formula	space group	theory	result
Cs2NaMnC6N6	P2_1/c, monoclinic	r²SCAN	avg. on-site spring constant k of Cs 19 N/m; avg. on-site spring constant k of Na 48 N/m; avg. on-site spring constant k of Mn 438 N/m; avg. on-site spring constant k of C 687 N/m; avg. on-site spring constant k of N 613 N/m
Ba2Sc2O5 (barium scandium oxide)	Pbam, orthorhombic	r²SCAN	avg. on-site spring constant k of Ba 109 N/m; avg. on-site spring constant k of Sc 288 N/m; avg. on-site spring constant k of O 143 N/m